Computed values

| compound | system | method | remark | result |
|---|---|---|---|---|
| hydroxylated α-cristobalite SiO2(101) (single silanols, 4.9 OH/nm²) | band of the Si-O stretch of OH bonded to Si (mixed with the bend of CH bonded to two C and Hf; motion of the slab's own bonds; the lower in wavenumber of 2 such; 2 modes per cell) at the reacting site after the step O-H* + HfCp(NMe2)3 → O-Hf(C5H5)(NMe2)2* + HNMe2, 1.6 nm² cell | r2SCAN+rVV10 | not checked against measurements; the product may have lower forms | infrared intensity (per cell, field normal to the surface) 51 km/mol |
| (110)-oriented silicon with hydrogen surface termination outside the reaction site | band of the Si-H stretch of SiH2 bonded to two Si (2 modes per cell) at the reacting site before the step Si2H5* → SiH* + SiH4(g) (at two bonded surface atoms (Si-Si2H5 and Si-H)), 1.3 nm² cell | DFT-PBEsol | not checked against measurements; rough, from few k-points | infrared intensity (per cell, summed over both in-plane directions) 170 km/mol |